Simulation summary

- pristine β-Si3N4(0001), surface Si atom (bonded to 3 N, and to O of the adsorbate; 0.2 Å below the adsorbate-free surface's top heavy atom; one of 2 alike) beside reacted hexafluoroacetylacetone (enol) (split into C5HF6O2 (on N and Si) and H (on N)), 0.67 nm⁻² coverage: PBEsol ΔSCF on r2SCAN+rVV10 geometries (remark: its lab check passed, but had no case like this; the surface is metastable, as it has a lower form; other products may be lower) binding energy E_b of the silicon 2p3/2 level with respect to the vacuum level of the surface without adsorbates (calibrated to one measured line) 107.51 eV, Si 2p3/2 BE shift from the substrate signal 0.79 eV
- dehydrated amorphous SiO2 with strained, exposed Si sites and 1.4 free OH/nm², surface Si atom (bonded to 4 O, and to N of the adsorbate; 1.0 Å below the adsorbate-free surface's top heavy atom) beside intact adsorbed Sn(NMe2)4, 0.69 nm⁻² coverage: r2SCAN ΔSCF on r2SCAN+rVV10 geometries (remark: its lab check passed, but had no case like this; one small patch, and a learned potential made the glass; the surface is metastable, as it has a lower form) binding energy E_b of the silicon 2p3/2 level with respect to the vacuum level of the surface without adsorbates (calibrated to one measured line) 108.57 eV, Si 2p3/2 BE shift from the substrate signal -0.24 eV, Si 2p3/2 CLS in the initial-state approximation, relative to the substrate peak 0.26 eV, core-hole screening contribution to the Si 2p3/2 BE shift relative to the substrate signal -0.50 eV
- Si(100)-2×1 surface saturated with H–Si–Si–OH dimers, all oriented the same way within a row, Si atom (bonded to 2 Cl, and to O of the surface) of intact adsorbed SiCl2, 0.85 nm⁻² coverage: PBEsol ΔSCF on r2SCAN+rVV10 geometries (remark: its lab check passed, but had no case like this; the surface is metastable, as it has a lower form; at best metastable, as a reacted form is lower) binding energy E_b of the silicon 2p3/2 level with respect to the vacuum level of the surface without adsorbates (calibrated to one measured line) 106.23 eV, Si 2p3/2 BE shift from the substrate signal 2.52 eV